Simulation summary

the 180° domain wall on (010) in polar orthorhombic (Pca21) Hf0.625Zr0.375O2, with the tetragonal pattern reversed and the polar layers in register, which is locally Pbca, one random arrangement of 168 sites by r²SCAN+rVV10 (remark: not checked against measurements) → wall energy -34 mJ/m², mean barrier for the wall to move one step, held flat (with oxygen staying in its cation tetrahedron) 612 mJ/m²
the 180° domain wall on (11-20) in wurtzite Al0.833Sc0.083Y0.083N, the armchair inversion boundary, one random arrangement of 240 sites by HSE06 on r²SCAN+rVV10 geometries (remark: not checked against measurements) → wall energy 237 mJ/m², mean barrier for the wall to move one step, held flat 233 mJ/m²
the 180° domain wall on (010) in polar orthorhombic (Pca21) HfO2, with the tetragonal pattern kept and the polar layers in register, strained across the polar axis by 0% along a and -3% along b by r2SCAN meta-GGA (remark: not checked against measurements) → wall energy 478.8 mJ/m², barrier for the whole wall to move one step (with oxygen staying in its cation tetrahedron) 108.2 mJ/m², change in polarization across the wall (with oxygen staying in its cation tetrahedron) 114.9 μC/cm²
the 180° domain wall on (10-10) in wurtzite CuI, the zigzag inversion boundary IDB*, at +3% biaxial strain across the polar axis by HSE06 on r²SCAN+rVV10 geometries (remark: not checked against measurements) → wall energy 91.4 mJ/m², barrier for the whole wall to move one step 23.9 mJ/m²
180° ferroelectric domain wall lying in the (31-40) plane of wurtzite SiC, kinked IDB*, kink spacing 3½ cells, migrating by kink motion, -2% biaxial strain perpendicular to the polar axis by LDA on r²SCAN+rVV10 geometries (remark: not checked against measurements) → wall energy 604.5 mJ/m², barrier for the whole wall to move one step 302.0 mJ/m²
180° ferroelectric domain wall lying in the (11-20) plane of wurtzite GaN, armchair polarity-inversion boundary at +5% biaxial strain across the c axis by GGA-PBEsol (remark: not checked against measurements) → wall energy 267.4 mJ/m², barrier for the whole wall to move one step 215.5 mJ/m², change in polarization across the wall 234.3 μC/cm²
180° domain wall on (010) in polar orthorhombic (Pca21) ZrO$_2$, with polar layers in register and the tetragonal pattern intact, strained +1% biaxially in the plane normal to the polar axis by GGA-PBEsol (remark: not checked against measurements) → wall energy 281.5 mJ/m², barrier for the whole wall to move one step (with oxygen staying in its cation tetrahedron) 16.6 mJ/m², change in polarization across the wall (with oxygen staying in its cation tetrahedron) 101.5 μC/cm²
180° ferroelectric domain wall lying in the (10-10) plane of wurtzite Ga$_{0.917}$B$_{0.083}$N, IDB* zigzag inversion boundary, a single random decoration of 216 lattice sites by r²SCAN+rVV10 (remark: not checked against measurements) → wall energy 342 mJ/m², mean barrier for the wall to move one step, held flat 549 mJ/m²
180° domain wall on (110) in polar orthorhombic (Pca21) Hf$_{0.5}$Zr$_{0.5}$O$_2$, with the tetragonal pattern kept and the polar layers shifted by half a cell, cations ordered in planes that alternate along a by HSE06 on r²SCAN+rVV10 geometries (remark: not checked against measurements) → wall energy 337.1 mJ/m², barrier for the whole wall to move one step (with oxygen staying in its cation tetrahedron) 20.3 mJ/m²
(11-20)-oriented 180° wall in LiNb$_{0.250}$Ta$_{0.750}$O$_3$ (R3c), the Y wall, one random arrangement of 220 sites by LDA on r²SCAN+rVV10 geometries (remark: not checked against measurements) → wall energy 78 mJ/m², mean barrier for the wall to move one step, held flat 27 mJ/m²
180° ferroelectric domain wall lying in the (10-10) plane of wurtzite ZnO, IDB* (zigzag) inversion domain wall, biaxial strain +2% normal to the polar axis by r2SCAN meta-GGA (remark: not checked against measurements) → wall energy 144.6 mJ/m², barrier for the whole wall to move one step 172.0 mJ/m², change in polarization across the wall 152.3 μC/cm²
180° ferroelectric domain wall lying in the (10-10) plane of wurtzite Al$_{0.574}$Zn$_{0.213}$Ti$_{0.213}$N, IDB* zigzag inversion boundary, a single random decoration of 216 lattice sites by r²SCAN+rVV10 (remark: not checked against measurements) → wall energy 214 mJ/m²